Simulation summary

We ran HSE on the H-H pair (H_i–H_i) in periclase (MgO) (lowest-energy configuration for each charge state) (remark: the pair may not be bound; not checked against measurements) and found that its defect level E(0/-2) − E_v, hydrostatic strain with ΔV/V₀ = -1.5% is 6.143 eV, its defect level E(0/-2) − E_v, hydrostatic strain with ΔV/V₀ = +1.5% is 5.979 eV, its E_v-referenced 0/-2 charge-state transition energy at +2% biaxial strain in the (001) plane, most favourable orientation is 5.815 eV, its ε(0/-2) − E_VBM for the lowest-energy orientation under [110] uniaxial stress at -1% strain is 6.061 eV and its ε(0/-2) − E_VBM for the lowest-energy orientation under [110] uniaxial stress at +1% strain is 5.975 eV.